Compound; Symmetry; Theory; Remark; Highest polar longitudinal optical phonon frequency [cm⁻¹]
Gd₂MoO₆; I4₁/acd; r²SCAN and HSE06; -; 921
Na2Zn2Si2O7; Ama2; r2SCAN meta-GGA; -; 1046
K₂AgVS₄; Fddd; r²SCAN and r²SCAN+rVV10; has imaginary modes; 483
stannite copper cadmium germanium sulfide; -; r2SCAN meta-GGA; -; 388